DFT results

- Mg-Ir-Zn compound MgIr2Zn6, film, in (11-20) orientation,, approximately 7 Å in thickness, {10-10}-oriented in the parent hexagonal frame, silver in place of the outermost zinc: PBEsol work function φ 4.23 eV
- barium silver germanide (Ba4AgGe) (C2/c), (001) surface plane, film 12.3 angstroms in thickness: PBEsol work function φ 2.32 eV
- Fe2PdNi6, (001) film, about 7 Å thick (on the ordered crystal's own axes): LDA work function φ 4.29 eV
- LaPdIn4 (Cmcm), (110) surface, 13.2 Å film: HSE06 work function φ 3.59 eV
- tantalum nickel germanide (TaNiGe) (Pnma), (100) surface plane, film 6.2 angstroms in thickness: HSE06 work function φ 4.80 eV
- La2Ni (C2/m), (110) surface, 7.0 Å film: BLYP (remark: doubtful: the cells may differ in a second way, such as a distortion that only some of them made, so their differences needn't come from the stated change) work function φ 1.34 eV
- ZrIn3 (I4/mmm), (100) surface, 8.4 Å film: LDA work function φ 4.38 eV
- Ta-Au-Al compound Ta2AuAl (P4/mmm), (110) surface plane, film 6.0 angstroms in thickness: PBEsol work function φ 4.16 eV
- Ni-Au compound NiAu, film, in (001) orientation,, ~14 Å thick: PBEsol+SOC work function φ 5.12 eV
- Pt-Ag-Zn compound Pt5AgZn6 (Cmmm), (010) surface plane, film 18.0 angstroms in thickness: r²SCAN work function φ 4.78 eV
- Y4CuIn (P21/m), (010) surface, 10.4 Å film: N12 work function φ 2.38 eV
- rhenium gallium silicide (ReGaSi) (P4/nmm), (110) surface plane, film 9.0 angstroms in thickness: r²SCAN+rVV10 work function φ 4.47 eV
- niobium cobalt telluride (NbCoTe2) (P3m1), freestanding sheet, 3 layers thick: r²SCAN+D3(BJ) (remark: doubtful) work function φ 4.91 eV
- lithium yttrium arsenide (Li3YAs2), film, in (10-10) orientation,, about 11 Å thick, orientation given in the ordered crystal's axes, with indium in place of the outermost lithium: r²SCAN work function φ 4.83 eV
- LaCoC (P21/c), (010) surface, 9.3 Å film: PBEsol work function φ 2.62 eV
- Mg-La-Co compound Mg3La2Co2 (C2/m), (100) surface plane, film 9.9 angstroms in thickness: PBEsol work function φ 2.89 eV
- Sr-Mg-Au compound SrMgAu (Pnma), (010) surface plane, film 8.9 angstroms in thickness: PBEsol work function φ 3.09 eV
- rutile MoO2(110) surface, film 6.9 angstroms in thickness: HSE06 work function φ 5.99 eV; vs expt.: MoO2 (P21/c): work function 5.9 eV (photoemission spectroscopy)
- B19′ TiPd(010) surface, film 13.6 angstroms in thickness: MS-PBEl work function φ 4.06 eV
- Co-Pt-Ni compound Co2PtNi (I4/mmm), (100) surface plane, film 7.2 angstroms in thickness: WC work function φ 4.73 eV
- magnesium scandium selenide (Mg4ScSe5) (I4/mmm), (100) surface plane, film 3.8 angstroms in thickness: r²SCAN work function φ 3.08 eV
- In2SeS (P2/m), (100) surface, 9.3 Å film: r²SCAN work function φ 5.08 eV
- ruthenium aluminum silicide (RuAl6Si2) (P-62m), (10-10) surface plane, film 11.7 angstroms in thickness: WC work function φ 3.64 eV
- orthorhombic Ag3Sn(100) surface, film 9.6 angstroms in thickness: r²SCAN (remark: doubtful) work function φ 4.49 eV